Compound	Space group	Method	Result
monoclinic Ti4VO5	C2/m	r2SCAN	computed VBM–CBM gap 0.00 eV
tetragonal Ni3Be2Ga	P4/mmm	r2SCAN	magnetic moment per atom 0.00 μB/atom